quartz (silica) (space group P3_221, No. 154), B substituting for Si complexed with F substituting for O, charge -1, spin 1/2, about C1 symmetry, nucleus: O with 2 Si at 1.59 to 1.65 Å, 1.65 Å from the atom with the most spin by r2SCAN on HSE06 geometries (remark: this charge is never the stable one) -> ¹⁷O CQ -4.92 MHz, net unpaired spin inside the atomic Voronoi polyhedron 0.090 electrons
magnesium oxide, P substituting for O, charge +2, spin 1/2, about C2 symmetry, nucleus: O with 6 Mg at 2.07 to 2.14 Å, 3.24 Å from the atom with the most spin, mean of 2 alike by r2SCAN on HSE06 geometries (remark: this charge is never the stable one) -> ¹⁷O CQ 0.52 MHz, net unpaired spin inside the atomic Voronoi polyhedron 0.015 electrons
α-alumina (space group R-3c, No. 167), F substituting for O, charge 0, spin 1/2, about C2 symmetry, nucleus: O with 4 Al at 1.87 to 1.99 Å, 1.89 Å from the atom with the most spin, mean of 2 alike by r2SCAN on HSE06 geometries (remark: this charge is never the stable one) -> ¹⁷O CQ 2.69 MHz, net unpaired spin inside the atomic Voronoi polyhedron 0.022 electrons
baddeleyite (zirconia), vacancy on the O sublattice complexed with an interstitial H atom, charge -2, spin 1/2, on the O site with 4 Zr at a mean 2.21 Å, about C1 symmetry, nucleus: O with 4 Zr at 2.10 to 2.31 Å and 1 H at 2.27 Å, 4.05 Å from the atom with the most spin by DD-PBE0 on HSE06 geometries (remark: the sign means little, as η is near 1) -> ¹⁷O CQ -0.79 MHz
cubic indium oxide, Mn substituting for In, charge +1, spin 3/2, on the In site with 6 O at a mean 2.18 Å, about S6 symmetry, nucleus: O with 1 Mn at 1.96 Å and 3 In at 2.21 to 2.28 Å, 1.96 Å from the atom with the most spin, mean of 6 alike by r2SCAN on HSE06 geometries -> ¹⁷O CQ -3.81 MHz, net unpaired spin inside the atomic Voronoi polyhedron -0.009 electrons
rutile titanium dioxide, oxygen–titanium divacancy, charge -1, spin 1/2, about C1 symmetry, nucleus: O with 3 Ti at 1.93 to 2.00 Å, 2.65 Å from the atom with the most spin by r2SCAN on HSE06 geometries (remark: this charge is never the stable one) -> ¹⁷O CQ 1.73 MHz, net unpaired spin inside the atomic Voronoi polyhedron 0.024 electrons
beta-Ga2O3 (space group C2/m), Co on Ga's site, charge -1, spin 3/2, on the Ga site with 6 O at a mean 2.00 Å, about Cs symmetry, nucleus: O with 3 Ga at 1.84 to 2.03 Å and 1 Co at 2.09 Å, 2.09 Å from the atom with the most spin, mean of 3 alike by r2SCAN on HSE06 geometries (remark: the sign means little, as η is near 1) -> ¹⁷O CQ -3.11 MHz
wurtzite ZnO (space group P63mc), N on O's site next to a vacancy of Zn, charge 0, spin 1/2, about C1 symmetry, nucleus: O with 4 Zn at 1.92 to 1.99 Å, 2.79 Å from the atom with the most spin by r2SCAN on HSE06 geometries (remark: this charge is never the stable one) -> ¹⁷O CQ -0.97 MHz, net unpaired spin inside the atomic Voronoi polyhedron 0.015 electrons